C-doped Cu Σ17(410) grain boundary (interstitial site 3)
functional: r²SCAN (our DFT code, on a learned potential's structure, mesh ang: 28, transmission mesh ang: 130)
area-specific resistance: 0.519 fΩ m²

O-decorated Ru (10-12) grain boundary (interstitial sites 1 and 3 + loose substitutional site)
functional: r²SCAN (our DFT code, on a learned potential's structure)
area-specific resistance: 1.504 fΩ m²

Σ3(112) grain boundary in Mo with a vacancy at the compressed site (2-fold supercell)
functional: r²SCAN (our DFT code, on a learned potential's structure, lead ang: 30, mesh ang: 28, transmission mesh ang: 130)
area-specific resistance: 0.903 fΩ m²

Σ27(115) grain boundary in Cu with substitutional O at the tight site
functional: LDA (SIESTA, on a learned potential's structure, single-ζ)
area-specific resistance: 1.008 fΩ m²

Σ27(115) grain boundary in Cu (structure 2) with S at interstitial site 3
functional: r²SCAN (CP2K, on a learned potential's structure, mesh ang: 27, transmission mesh ang: 130)
area-specific resistance: 0.666 fΩ m²

C-doped Ru (11-23) GB (substitutional, tight site)
functional: r²SCAN (CP2K, on a learned potential's structure)
area-specific resistance: 0.789 fΩ m²

a Σ17(530) grain boundary in Mo with O in hole 1
functional: LDA (CP2K, on a learned potential's structure, mesh ang: 28, transmission mesh ang: 130)
area-specific resistance: 0.953 fΩ m²

Mo Σ13(320) GB with C substituted for Mo at the open site
functional: LDA (SIESTA, on a learned potential's structure, single-ζ)
area-specific resistance: 0.788 fΩ m²